Simulation summary

## WCa₂O₅ [P2₁/c]
DFT (r2SCAN) results
stiffness coefficient c46: -6.2 GPa

## BiY₅Se₄ [C2/m]
r²SCAN+rVV10 results
stiffness coefficient c44: 33.1 GPa
stiffness coefficient c55: 52.2 GPa
stiffness coefficient c66: 74.5 GPa
stiffness coefficient c15: -11.6 GPa
stiffness coefficient c25: -24.3 GPa
stiffness coefficient c35: 33.8 GPa

## AlZn₂PdRh₂Zr₃ [Amm2]
DFT (r2SCAN) results
stiffness coefficient c11: 156 GPa
stiffness coefficient c12: 135 GPa
stiffness coefficient c13: 142 GPa
stiffness coefficient c22: 216 GPa
stiffness coefficient c23: 110 GPa
stiffness coefficient c33: 209 GPa

## NaMnSb [P4/nmm]
DFT (r2SCAN) results
stiffness coefficient c11: 74.3 GPa
stiffness coefficient c12: 6.0 GPa
stiffness coefficient c13: 18.4 GPa
stiffness coefficient c33: 55.8 GPa
stiffness coefficient c44: 17.5 GPa
stiffness coefficient c66: 18.1 GPa

## La3Mg4Rh4 [Immm]
DFT (r2SCAN) results
stiffness coefficient c44: 20.7 GPa
stiffness coefficient c55: 18.4 GPa
stiffness coefficient c66: 39.2 GPa

## Mg4Ag2Ga5 [P2/m]
DFT (r2SCAN) results
stiffness coefficient c44: 26.4 GPa
stiffness coefficient c55: 21.7 GPa
stiffness coefficient c66: 25.4 GPa
stiffness coefficient c15: -10.6 GPa
stiffness coefficient c25: 1.3 GPa
stiffness coefficient c35: 4.1 GPa

## Bi₃Mg₂Sr₂ [C2/m]
r²SCAN+rVV10 results
stiffness coefficient c11: 66.5 GPa
stiffness coefficient c12: 17.4 GPa
stiffness coefficient c13: 18.7 GPa
stiffness coefficient c22: 72.6 GPa
stiffness coefficient c23: 25.9 GPa
stiffness coefficient c33: 61.1 GPa

## Ba4RhGa3 [Pmm2]
DFT (r2SCAN) results
stiffness coefficient c11: 52.5 GPa
stiffness coefficient c12: 15.1 GPa
stiffness coefficient c13: 15.5 GPa
stiffness coefficient c22: 46.9 GPa
stiffness coefficient c23: 24.3 GPa
stiffness coefficient c33: 23.4 GPa

## RuMnSc [Imma]
DFT (r2SCAN) results
stiffness coefficient c44: 67.9 GPa
stiffness coefficient c55: 70.8 GPa
stiffness coefficient c66: 42.4 GPa

## Ga₄Ni₂Ca₃ [C2/m]
DFT (r2SCAN) results
stiffness coefficient c46: 20.1 GPa

## GaZnAu₂Ba [I4̄m2]
DFT (r2SCAN) results
stiffness coefficient c11: 93.5 GPa
stiffness coefficient c12: 45.7 GPa
stiffness coefficient c13: 57.0 GPa
stiffness coefficient c33: 72.3 GPa
stiffness coefficient c44: 25.0 GPa
stiffness coefficient c66: 3.5 GPa

## L12 Al₃Zr
DFT (r2SCAN) results
stiffness coefficient c11: 197 GPa
stiffness coefficient c12: 67.9 GPa
stiffness coefficient c44: 79.6 GPa

## Ag₂PdSc₃ [P4/mmm]
DFT (r2SCAN) results
stiffness coefficient c11: 131 GPa
stiffness coefficient c12: 85.2 GPa
stiffness coefficient c13: 80.9 GPa
stiffness coefficient c33: 128 GPa
stiffness coefficient c44: 41.4 GPa
stiffness coefficient c66: 41.5 GPa

## K₂TeO₂F₄ [I4/m]
DFT (r2SCAN) results
stiffness coefficient c16: 0.0 GPa

## SrMgTiPt2 [I-4m2]
DFT (r2SCAN) results
stiffness coefficient c11: 124 GPa
stiffness coefficient c12: 71.2 GPa
stiffness coefficient c13: 78.5 GPa
stiffness coefficient c33: 140 GPa
stiffness coefficient c44: 26.5 GPa
stiffness coefficient c66: 42.2 GPa

## MnHPO₃ [P2₁/c]
r²SCAN+U results
stiffness coefficient c44: 26.0 GPa
stiffness coefficient c55: 27.8 GPa
stiffness coefficient c66: 32.4 GPa
stiffness coefficient c15: -0.5 GPa
stiffness coefficient c25: -3.0 GPa
stiffness coefficient c35: -2.5 GPa